Ta₂Ti₅ (I4/mmm) | r2SCAN+D3(BJ)-ATM | volume: 17.2 Å³/atom